BaAuIn3 (space group I4mm, No. 107) by r²SCAN -> formation enthalpy -0.61 eV atom⁻¹
LaAuO2 (space group R-3m, No. 166) by GGA-PBEsol (remark: without LO-TO splitting) -> highest Γ-point phonon frequency 639 cm^-1
Ru3Zn (space group P-6m2, No. 187), under biaxial strain of +2% in the (10-10) plane by r²SCAN -> density of states N(E) averaged over approximately E_F ± 0.2 eV 0.581 states/eV per atom, ⟨v_F⟩ 5.046 10⁵ m/s, strain energy E_s 16.72 meV per atom, average in-plane stress (tensile positive) 9.452 GPa
SrCa2Te3 (space group P-3m1, No. 164) by GGA-PBEsol -> orientationally averaged effective hole mass (harmonic average) 0.309 m_e, Hill-averaged shear modulus G_H 23.94 GPa, Young's modulus E in the Hill approximation 59.57 GPa, elastic constant C11 68.64 GPa, elastic constant C12 20.24 GPa
Co4FeRu3 (space group Im-3m) by SevenNet-l3i5 (machine-learned potential) -> formation enthalpy 0.17 eV atom⁻¹
ordered Sr0.5Ca0.5I2 (space group Cmmm, No. 65) by r2SCAN+SOC -> mean atomic volume 46.0 A^3/atom
Pd6AgAu3In2 (space group Cm, No. 8) by r²SCAN -> density of states N(E) averaged over approximately E_F ± 0.4 eV 0.263 states/eV per atom, Hill-averaged shear modulus G_H 45.64 GPa, Young's modulus E in the Hill approximation 124.5 GPa, Poisson's ratio from the Hill-averaged bulk and shear moduli 0.364, polycrystalline longitudinal sound velocity 4.026 km s⁻¹, polycrystalline shear wave velocity 1.861 km s⁻¹
L10 NiFe (space group P4/mmm) by GGA-PBEsol (remark: without LO-TO splitting) -> highest Γ-point phonon frequency 301 cm^-1
IrCu3 (space group Pm-3m, No. 221) by SCAN+rVV10 -> formation enthalpy 0.12 eV atom⁻¹
Ba2Sr2Mg4SiGe3 (space group I4mm) by r²SCAN -> crystal density 3.995 g/cm3, nearest-neighbor distance averaged over all atoms 3.009 angstrom, unit cell dimension a 6.521 angstrom, cell parameter along the c axis 15.50 angstrom, mean interatomic distance between silicon and its 4 nearest neighbouring atoms 2.799 angstrom, mean interatomic distance between germanium and its 4 nearest neighbouring atoms 2.834 angstrom
BaZnGa2Al (space group I-4m2, No. 119), under uniaxial strain of +2% in the [001] direction by MS-PBEl -> mean atomic volume 22.6 A^3/atom
HfZr3Al4 (space group Cm) by PET-OMAD-S (machine-learned potential) -> mean atomic volume 19.0 A^3/atom
LuMoO4Br (space group P-1), +1.6% uniaxial strain along [001], other dimensions held by GGA-PBEsol -> strain energy E_s 1.527 meV per atom, uniaxial stress (tension positive) 1.767 GPa
ZrVInC (space group P-3m1, No. 164) by GGA-PBEsol -> density of states N(E) averaged over approximately E_F ± 0.2 eV 0.593 states/eV per atom, Hill-averaged shear modulus G_H 87.52 GPa, Young's modulus E in the Hill approximation 215.8 GPa, elastic constant C11 251.3 GPa, elastic constant C12 49.63 GPa, elastic constant C13 96.04 GPa
BaGaAlSe4 (space group P4/nbm), +1.5% biaxial strain in the (001) plane by optPBE-vdW -> wavenumber of the lowest-lying optical phonon at the Brillouin zone centre (negative if imaginary) 31.71 cm^-1
AgPS (space group Pnma, No. 62), under biaxial strain of +2.4% in the (001) plane by LAK -> theoretical electronic band gap 0.53 eV